Simulation summary

Formula  Space group  System  Method  Remark  Substitution energy E_sub [eV]
ZrCo2Zn  P4/mmm  magnesium atom occupying a zinc lattice site, 1 in 8  BEEF-vdW  doubtful: it includes the strain energy of another functional's geometry  0.42
InAl5Sb6  Pm  tin atom occupying an antimony lattice site (site 6 of 6), 1 in 12  LDA  -  1.08
MgTiNi4  F-43m  copper atom occupying a nickel lattice site, 1 in 16  BEEF-vdW  -  0.45
Zr2TiGeO8  I-4  Sb substituting for Ge, 1 in 4  PET-OMat-S (machine-learned potential)  -  2.01
HfPtSi  Pnma  manganese atom occupying a silicon lattice site, 1 in 8  HSE06  doubtful: it includes the strain energy of another functional's geometry  2.54
BaCa2Mg9  C2/m  cadmium atom occupying a magnesium lattice site (site 2 of 3), 1 in 27  HSE06  doubtful: it includes the strain energy of another functional's geometry  -0.38
GeSiCSn  I2_12_12_1  nitrogen atom occupying a carbon lattice site, 1 in 8  r2SCAN+rVV10  -  -0.69
Cu3SbS4  Pmn2_1  iodine atom occupying a sulfur lattice site (site 3 of 3), 1 in 16  r2SCAN+D4+SOC  doubtful: it includes the strain energy of another functional's geometry  0.78
Ti2TaNbCo12  P4/mmm  molybdenum atom occupying a titanium lattice site, 1 in 4  PBEsol  -  0.72
Au6CuInSn8  P-3m1  aluminum atom occupying a tin lattice site (site 2 of 4), 1 in 24  r2SCAN+SOC  doubtful: it includes the strain energy of another functional's geometry  -0.21
2H-YCuO2  P6_3/mmc  ruthenium atom occupying an yttrium lattice site, 1 in 8  PET-OMat-S+D3(BJ) (machine-learned potential)  -  8.39
Ra3Mg2Sb4  C2/m  Sn substituting for Sb (3-fold site), 1 in 16  PET-MAD-S 1.6+D3(BJ) (machine-learned potential)  -  1.47